Calculated properties

When polar orthorhombic (Pca21) HfO2 with Nd on 6.25% of the cation sites and compensating vacancies on 1.56% of the O sites (film orientation (111), biaxial strain +2%, alloy model: one Hf30Nd2O63 SQS, domain state: single, tensor axes: 1 = long axis, 3 = P direction from the fluorite reference) is calculated with DFT (LDA) (remark: not checked against measurements), the effective thin-film piezoelectric coefficient d33,f (substrate-clamped, along the surface normal) is -0.29 pm/V.
We ran r2SCAN on PBEsol geometries on randomly placed Al atoms on Pd sites in Al3Pd2 in P-3m1 (15% of Pd sites, equivalent to 6.0 per 100 total lattice sites) and found that its DOS at EF is 0.20 states/(eV atom).
When CH2NH2* → CH2NH* + H* on Mo(110) is calculated with optB88-vdW//rev-vdW-DF2 (remark: not checked against measurements), the ΔrE for separately adsorbed species is -0.83 eV.
When the gas-phase reaction Ba(OiPr)2 → Ba(OiPr) + OiPr is calculated with PBE0-D3(BJ) (remark: not checked against measurements), the ΔH_diss(298 K) of the bond is 372.9 kJ mol⁻¹ and the ΔS_rxn at 298 K and 1 bar is 156 J/(mol K).
We ran B2GP-PLYP-D3(BJ)//ωB97X-D3(BJ) on dissociative electron ionisation of an isolated ClNO2 molecule giving neutral NO2, Cl⁺ and 2 outgoing electrons (remark: not checked against measurements) and found that its thermochemical onset at 0 K is 14.21 eV.
When a single N-for-O substitution in a low-density model of amorphous InGaZnO4 at 4.75 g/cm³ (at an O site with original In–O bond lengths of 2.11, 2.14 and 2.26 Å) is calculated with hybrid DFT (HSE06) (remark: a learned potential made the glass; not checked against measurements, and a related check on crystals missed; the RPA puts such levels lower in energy; one site in one model), the Ec − ε(1+/1−) is 0.85 eV.
We ran r2SCAN+rVV10 on the etch step (*O)2SiF2 + HF(g) + HF(g) → (*O)SiF3 + *OH + HF(g) (HF breaking the Si-O back bond, with a second HF as the proton's relay; once the site has reacted with 1 HF) on F/α-cristobalite SiO2(101) at a coverage of 4.9 nm⁻² (supercell cross-section 1.63 nm²) and found that its Si-F distance at the transition state (a bond that the reaction forms) is 1.88 Å, its F-H distance at the transition state (a bond that the reaction forms) is 1.22 Å, its O-H distance at the transition state (a bond that the reaction forms) is 1.26 Å, its F-H distance at the transition state (a bond that the reaction breaks, shorter of two) is 1.08 Å, its F-H distance at the transition state (a bond that the reaction breaks, longer of two) is 1.10 Å and its silicon–oxygen separation in the transition state for the bond that breaks is 1.78 angstrom.
We ran PBEsol on HSE06 geometries on an Al-for-In substitution in bixbyite diindium trioxide in Ia-3 (charge +1, spin 1/2, on the In site with 6 O at a mean 2.19 Å, about C2 symmetry, nucleus: In with 6 O at 2.13 to 2.25 Å, 4.21 Å from the atom with the most spin, mean of 2 alike) and found that its ¹¹⁵In nuclear quadrupole coupling constant is -99.8 MHz and its net unpaired spin inside the atomic Voronoi polyhedron is 0.000 electrons.
We ran r2SCAN+rVV10 on a slab of Pca2_1 HfO2(111) in contact on both sides with the Si face of short-circuited NiSi2(111) electrodes (thickness = 6 cation planes, misfit strain applied to the fluorite-type NiSi2 electrodes, abrupt interfaces and a single domain assumed, polarization w.r.t. nonpolar cubic fluorite) (remark: this method missed its lab check; the electrode is strained by up to 6.5%; includes any change in the interface's bonding) and found that its Φn(P away from electrode) − Φn(P toward electrode) is -0.48 eV, its electron barrier for polarization away from the electrode minus that for polarization toward it, with the difference scaled to a thick film is -0.40 eV and its screening length λ_eff is -0.055 angstrom.
When Cr interstitial migration in monoclinic hafnium(IV) oxide in P21/c (path: the lowest for long-range travel along one line, charge +3) is calculated with DFT (r2SCAN) (remark: a rival form or path lies close; not checked against measurements), the activation volume for migration (positive when the barrier increases with pressure) is 8.4 Å³.
When the gas-phase dissociation InMe2(NHMe)⁺ → InMe2 + NHMe⁺ (rearranged) is calculated with ωB97M-V//ωB97X-D3(BJ) (remark: not checked against measurements), the dissociation energy D_0 is 1.52 eV.
When dissociative electron ionisation of an isolated HCOCl molecule into ClCO⁺, atomic hydrogen and 2 outgoing electrons is calculated with B2GP-PLYP-D3(BJ)//ωB97X-D3(BJ) (remark: not checked against measurements), the thermochemical onset at 0 K is 12.08 eV.
We ran HSE06 ΔSCF on r2SCAN+rVV10 geometries on an Al atom (bonded to 3 C) of gaseous triisopropylaluminium (Al(iPr)3) (isolated-molecule calculation) (remark: its lab check passed, but lacked some of these elements) and found that its Al 2p3/2 CLS relative to Al coordinated to 3 Cl in an isolated AlCl3 molecule is -4.00 eV.
When acetylacetone (enol) adsorbed on bare β-Si3N4(0001) (coverage 0.67 per nm², intact) is calculated with HSE06-D3//r2SCAN+rVV10 (remark: not checked against measurements; the surface is metastable, as it has a lower form; at best metastable, as a reacted form is lower in r2SCAN+rVV10), the adsorption energy E_ads (negative = exothermic) is -4.08 eV.
We ran harmonic transition-state theory on RPBE//rev-vdW-DF2 on the formation of SiH3* and HF* from SiH4* and F* on the Si-terminated (011) facet of PtSi (unit cell with b < a < c) and found that its log₁₀(k1/s⁻¹), forward step, per site with θ = 1 for each adsorbed reactant, T = 200 °C is -8.0, its log₁₀(k1/s⁻¹), forward step, per site with θ = 1 for each adsorbed reactant, T = 300 °C is -4.6, its log₁₀(k1/s⁻¹), forward step, per site with θ = 1 for each adsorbed reactant, T = 400 °C is -2.1 and its log10 kb (s⁻¹ per site, unit coverages) at 300 °C is 2.9.
When S on Si's site next to interstitial H in diamond cubic Si in Fd-3m (net spin 0 μB at charge +1 and 1 μB at charge 0) is calculated with r2SCAN + one-dimensional multiphonon theory with HSE06 coupling (remark: depends on the cell's size; from an extrapolated curve; near or past the s-wave limit, so it only shows fast capture; such values missed their lab check badly, and real capture can be far faster), the direct multiphonon electron capture cross-section at room temperature, charge state +1 is 1.5e-13 cm².
We ran PBE0-D3(BJ) on the gas-phase reaction TiEt(OMe)3 → TiEt(OMe)2 + OMe (remark: not checked against measurements) and found that its ΔH_diss(298 K) of the bond is 408.9 kJ mol⁻¹ and its ΔS_rxn at 298 K and 1 bar is 177 J/(mol K).
We ran DFT (r2SCAN) on an O atom (bonded to 1 In and 2 Ga at 1.83 to 2.09 Å) in amorphous In-Ga-O with In:Ga = 1:1 (defect-free, melt-quenched sample 3) (remark: such values missed their lab check; a learned potential made the glass) and found that its C_Q(¹⁷O) is 5.76 MHz and its EFG asymmetry parameter η is 0.26.
We ran CCSD(T)//ωB97X-D3(BJ) on dissociative electron ionisation of an isolated IrCl(CO)2 molecule giving neutral Ir(CO)2, Cl⁺ and 2 outgoing electrons (remark: not checked against measurements) and found that its thermochemical onset at 0 K is 16.83 eV.
We ran rev-vdW-DF2//r2SCAN+rVV10 on the reaction RuCp2 → C10H9Ru* + H* (by C-H scission; RuCp2 = bis(cyclopentadienyl)ruthenium) at a full inhibitor layer of bis(dimethylamino)dimethylsilane (bound by SiMe2(NMe2)2 → SiC6H17N2* + ½ H2; 1.9 per nm²), less one molecule per cell, on bare ruthenium(0001) (simulation cell cross-section 1.57 nm²) (remark: not checked against measurements; the top may be a constrained point on the way into the layer) and found that its ETS relative to the separated reactants is -0.37 eV and its shift of the transition-state energy by the inhibitor, inhibited less uninhibited surface, each at its best site is 1.35 eV.
We ran r2SCAN+rVV10 on SiCl2/C54-TiSi2(001), clean surface (coverage 0.64 × 10¹⁴ cm⁻², molecular state) (remark: the thin slab distorts; the surface is metastable, as it has a lower form; at best metastable, as a reacted form is lower in r2SCAN+rVV10) and found that its Bader charge on the adsorbate (net, positive for electron loss) is -1.33 e and its Δφ upon adsorption is 0.20 eV.
When WF6 adsorbed on Si-terminated t-WSi2(112) is calculated with r2SCAN+rVV10//rev-vdW-DF2 (remark: the same calculation in rev-vdW-DF2 missed its lab check on binding energies), the Gibbs adsorption energy within the harmonic approximation at 200 °C and 10 Pa is -0.30 eV, the Gibbs adsorption energy within the harmonic approximation at 300 °C and 10 Pa is -0.08 eV and the Gibbs adsorption energy within the harmonic approximation at 400 °C and 10 Pa is 0.15 eV.
We ran B2GP-PLYP-D3(BJ)//ωB97X-D3(BJ) on dissociative electron ionisation of an isolated ICN molecule giving neutral CI, N⁺ and 2 outgoing electrons (parent molecule: cyanogen iodide) (remark: this method's mean absolute error is over its lab check's limit) and found that its thermochemical onset at 0 K is 22.82 eV.
We ran transition-state theory on r2SCAN on r2SCAN+rVV10 geometries on one H2O molecule in a-Al2O3 (remark: not checked against measurements; a learned potential made the glass; for the intact gas, which may also react with the glass; may be too low, as a cell with no path isn't counted; uncertain by an order of magnitude or more; a real film may be far more permeable; in some cells the gas reacts beyond the saddle, or a lower path may be missing) and found that its log10 of the permeability in mol/(m s Pa) (dilute gas, 200 °C, median from one cell) is -41.3 and its log10 of the permeability in mol/(m s Pa) (dilute gas, 400 °C, median from one cell) is -33.8.